Simulation summary

compound; space group; system; theory; result
MoIrGe; F-43m, No. 216; cell parameters taken from TiIrGe; PBEsol+SOC; "density of states within about 0.2 eV of the Fermi energy 0.798 states/eV per atom; average vF 3.410 10⁵ m/s"
Cs2CoS2F; P-3m1; +0.75% uniaxial strain along [0001]; r²SCAN+rVV10; "elastic strain energy 0.354 meV/atom; uniaxial stress σ (positive in tension) 0.711 GPa"
PdAgO2; P63/mmc, No. 194; -; MACE-MPA-0 (machine-learned potential); E_f -0.39 eV per atom
RbCoF6; R-3m; -; r²SCAN+rVV10; net spin moment 0.25 μ_B/atom